Calculated properties

compound & space group & method & permittivity at 633 nm (ε1) & permittivity at 633 nm (ε2) \\
\hline
BaRh$_{12}$P$_{6}$ & R-3m & r2SCAN meta-GGA & 4.3 & 18 \\
CaYPt & C2/m & r2SCAN meta-GGA & -4.6 & 14 \\
La3Pd4Ga2 & C2/m & r2SCAN meta-GGA & -4.1 & 12 \\
CrNiIr2 & I4/mmm & r2SCAN meta-GGA & -4.1 & 32 \\
Ca$_{4}$Bi$_{2}$N & I4/mmm & r²SCAN+rVV10 & 3.9 & 0.26 \\
Y$_{2}$Ni$_{4}$PtGe$_{3}$ & P-4m2 & r2SCAN meta-GGA & -5.2 & 17 \\
ZrPdCuGa & F-43m & r2SCAN meta-GGA & 1.4 & 17 \\
Hf$_{2}$Al$_{3}$Ge$_{2}$ & C2/m & r2SCAN meta-GGA & 6.8 & 28 \\
Ru2PdZn9 & P4/mmm & r2SCAN meta-GGA & -2.8 & 14 \\
Ti$_{3}$Co$_{2}$Al & P4/mmm & r2SCAN meta-GGA & 9.0 & 22 \\
Sr$_{2}$CuAsP & Pmmn & r²SCAN+rVV10 & 7.2 & 2.5 \\
MgCuSi & C2/m & r2SCAN meta-GGA & 1.9 & 21 \\
Ra$_{4}$TeI$_{5}$ & Immm & r²SCAN+rVV10 & 2.7 & 0.33 \\
Y$_{6}$RuS$_{4}$ & Cmcm & r2SCAN meta-GGA & -1.4 & 9.0 \\
IrAg$_{2}$Zn$_{8}$ & Immm & r2SCAN meta-GGA & -5.6 & 18 \\
Ta$_{3}$Mo$_{13}$ & Amm2 & r2SCAN meta-GGA & -0.95 & 28 \\
Li$_{4}$RhPdCd$_{2}$ & P-4m2 & r2SCAN meta-GGA & -10 & 12 \\
shandite-type Pd$_{3}$Pb$_{2}$S$_{2}$ & - & r2SCAN meta-GGA & 2.1 & 16 \\
Ca$_{6}$IrAu & P-31c & r2SCAN meta-GGA & -7.0 & 7.7 \\
CaIrAl$_{5}$ & P4/mmm & r2SCAN meta-GGA & -1.8 & 31 \\
Rh5Pd & P4/mmm & r2SCAN meta-GGA & -37 & 29 \\
Y$_{3}$RuAl$_{3}$Si$_{2}$ & P-62m & r2SCAN meta-GGA & 10 & 17 \\
Hf$_{3}$Cu$_{4}$Si$_{4}$ & Immm & r2SCAN meta-GGA & 4.9 & 20 \\
YTi$_{2}$ & Cmcm & r2SCAN meta-GGA & 0.43 & 24 \\
Nb$_{6}$RhPd & Pm-3 & r2SCAN meta-GGA & -7.0 & 36 \\
Ca$_{2}$Au$_{7}$Zn$_{2}$ & C2/m & r2SCAN meta-GGA & -14 & 11 \\
Co2Te3Se & C2/m & r²SCAN+rVV10 & 2.5 & 19 \\
Zr$_{5}$TiIr$_{6}$ & C2/m & r2SCAN meta-GGA & 9.5 & 23 \\
BaCuSb3 & Cmcm & r²SCAN+rVV10 & -2.5 & 16 \\
Ba2Ag3ZnIn4 & P-4m2 & r2SCAN meta-GGA & -12 & 15 \\
SrRuAs$_{2}$ & P4/nmm & r2SCAN meta-GGA & 1.1 & 15 \\
TaPd$_{2}$Zn & P4/mmm & r2SCAN meta-GGA & -7.2 & 19 \\